Simulation summary

NH3* → NH2* + H* on Mo(321) precovered with 9.0 C/nm², 1.11 nm² cell; harmonic transition-state theory on RPBE//rev-vdW-DF2 (remark: the surface itself rearranges; the search may have missed a lower arrangement of the layer; may include a further rebuilding of the surface); log10 of the forward rate constant in s⁻¹ at 200 °C: 1.8; log10 of the forward rate constant in s⁻¹ at 300 °C: 3.6; log10 of the forward rate constant in s⁻¹ at 400 °C: 4.8
the aqueous cleavage of the Si-O bond of Si(CH2NH2)(OH)2-OSiH3 (a cluster model of a low-k film or a silane's monolayer) by HF, 3 further explicit waters, etchant at 1 mol/L, associative path; ωB97M-V/C-PCM//B3LYP-D4 (remark: this method missed its lab check); reactant-complex free energy at 25 °C, referenced to the free reactants: -71.0 kJ/mol; Gibbs free energy of the first transition state (Si-F bond formation) relative to the separated reactants at 25 °C: -42.4 kJ/mol; Gibbs free energy change for forming the intermediate adduct from the separated reactants at 25 °C: -58.5 kJ/mol; ΔG(isolated reactants → transition state 2) for cleavage of the Si–O bond at 25 °C: -23.6 kJ/mol; relative free energy of the product complex (PC) at 25 °C, with the sum of the isolated reactants set to zero: -48.0 kJ/mol
Si(111):F (1 F per top Si), etch step (*Si)3SiF + NH3(g) → (*Si)3Si(NH2) + HF(g) (NH3 replacing F), 1.15 nm² cell; HSE06-D3(BJ)//r2SCAN+rVV10 (remark: its k-points omit Γ, so the gap may be too wide); calculated HOMO–LUMO gap of the thin slab before the step, including surface states: 1.74 eV; vacuum-referenced highest occupied eigenvalue of the slab prior to the step: -7.18 eV; lowest unoccupied level of the slab relative to the vacuum level before reaction: -5.44 eV; calculated band gap E_g of the thin slab after reaction (surface states included, any gas-phase product removed): 1.75 eV; highest occupied energy level of the slab relative to vacuum after the reaction step and removal of any gaseous product: -6.63 eV; slab LUMO energy vs. vacuum after reaction, with any gas-phase product removed: -4.89 eV
P21/c monoclinic phase of ZrO2 with Sr dopants at 3.12% of cation sites and charge-neutralizing O vacancies at 1.56% of sites, clamped to the polar phase's (111) plane at +3% biaxial strain, in its own lowest orientation, one quasi-random Zr31SrO63 cell; r2SCAN+rVV10; cell volume divided by the number of cation sites: 34.65 Å3; mean in-plane stress (tensile positive): 0.9 GPa
low-cristobalite SiO2 (101) facet terminated by single silanols at 4.9/nm², C atom (in CH4Cl2HfN; bonded to 3 H and N) of the adsorbed product of the step O-HfCl3* + MeNH2 → O-HfCl2(NHMe)* + HCl (earlier: HfCl4 binds at O-H and loses Cl as HCl), coverage 0.61 per nm²; r2SCAN ΔSCF on r2SCAN+rVV10 geometries (remark: not checked against measurements; the product may have lower forms); core-level C 1s binding-energy shift (relative to C bonded to 3 H and N in gaseous MeNH2): -0.51 eV; initial-state part of the C 1s shift (relative to C bonded to 3 H and N in gaseous MeNH2): 0.69 eV; final-state (screening) part of the C 1s shift (relative to C bonded to 3 H and N in gaseous MeNH2): -1.20 eV
Al6Ru (space group Cmcm); rev-vdW-DF2 (remark: has imaginary modes); volume: 15.8 A^3/atom
SiI3N(C(CH3)(NCH3))(CH3) adsorbed on Si-terminated CoSi2(111); rev-vdW-DF2 (remark: a lower, chelated state may have been missed); ΔZPE_ads: 0.03 eV; net atoms-in-molecules (AIM) charge of the adsorbate: -0.19 e; work function change upon adsorption at one adsorbate per 1.49 nm²: -0.96 eV; maximum harmonic vibrational wavenumber of the adsorbate: 3062 cm⁻¹
GaInO4Zn (space group P2/m), H-vacancy pair (H_{i}–V_{In}), Ga and Zn ordered in rows, charge -1, spin 1/2, on the In site with 6 O at a mean 2.19 Å, about Cs symmetry, nucleus: Ga with 5 O at 1.87 to 2.17 Å, 3.7 Å from the atom with the most spin, mean of 2 alike; DD-PBE0 on HSE06 geometries (remark: the isotropic part lacks core polarization); isotropic hyperfine parameter a(⁶⁹Ga): -2.92 MHz; axial hyperfine coupling constant b of ⁶⁹Ga (with A∥ = a + 2b): 0.37 MHz